First-principles data

When BiAlPAs (P-4m2) (on the lattice of TlAlPAs) is calculated with r2SCAN meta-GGA, the lowest q = 0 optical phonon frequency ν_opt (minus sign if imaginary) is -94.48 cm⁻¹.
When TaCu2Al3 (P4mm) is calculated with DFT (PBEsol), the lowest q = 0 optical phonon frequency ν_opt (minus sign if imaginary) is 61.64 cm⁻¹.
We ran PET-MAD-S 1.6 (machine-learned potential) on trigonal Cd1 La1 Si2 (P-3m1) and found that its lowest q = 0 optical phonon frequency ν_opt (minus sign if imaginary) is 50.75 cm⁻¹.
When hexagonal C2 Si1 Ti1 (P6_3mc) is calculated with DFT (PBEsol), the lowest q = 0 optical phonon frequency ν_opt (minus sign if imaginary) is 103.0 cm⁻¹.
When monoclinic Ga2 In2 S3 Se1 (Cm) (+2% biaxial strain parallel to (100)) is calculated with HSE06+D3(BJ), the lowest q = 0 optical phonon frequency ν_opt (minus sign if imaginary) is 54.64 cm⁻¹.
When monoclinic Nb2 Ta1 Ti1 W4 (C2/m) is calculated with PET-OMat-S (machine-learned potential), the lowest q = 0 optical phonon frequency ν_opt (minus sign if imaginary) is 120.7 cm⁻¹.
When monoclinic Bi1 O5 V1 (C2/c) (-0.75% biaxial strain parallel to (001)) is calculated with r2SCAN meta-GGA, the lowest q = 0 optical phonon frequency ν_opt (minus sign if imaginary) is 32.01 cm⁻¹, the average high-frequency dielectric constant is 4.627 and the directionally averaged long-wavelength refractive index is 2.151.
When rhombohedral Al1 Fe1 H6 (R-3) is calculated with r2SCAN meta-GGA, the lowest q = 0 optical phonon frequency ν_opt (minus sign if imaginary) is 198.4 cm⁻¹.